Computed values

At the harmonic transition-state theory on rev-vdW-DF2 level, the elementary step *H2O + *I → *HI + *OH on the Si-terminated RhSi(011) surface (MnP structure, b < a < c) (remark: this method missed its lab check on barriers; the saddle is mainly another motion than the bond's breaking) shows a log10 of the reverse reaction rate per site in s⁻¹ at unit coverages and 300 °C of 11.1.
According to harmonic transition-state theory on optB88-vdW//rev-vdW-DF2, the reaction CH2CCHC(CH2)O* + O* → CH2C(O)CHCCH* + OH* on Mo(110) (remark: the same calculation in rev-vdW-DF2 missed its lab check on barriers) has a log10 of the reverse reaction rate per site in s⁻¹ at unit coverages and 300 °C of 6.2.
According to harmonic transition-state theory on RPBE//rev-vdW-DF2, the formation of Al(CH3CH(CH2)CH3)3I* and ScI2* from Al(CH3CH(CH2)CH3)3* and ScI3* on the Al/Sc termination of Al3Sc(111) (remark: an adsorbate has partly split; no saddle, and the path may rise further) has a log10 of the reverse reaction rate per site in s⁻¹ at unit coverages and 300 °C of 11.1.
According to harmonic transition-state theory on rev-vdW-DF2, the surface reaction AlH3* + CuCl* ⟶ AlH3Cl* + Cu* on the Al-terminated (001) slab of θ-phase CuAl2 (remark: this method missed its lab check on barriers; the surface itself rearranges; the saddle is only one stage's, and another may be higher; DFT didn't follow the whole path) has a log10 of the reverse reaction rate per site in s⁻¹ at unit coverages and 300 °C of 9.5.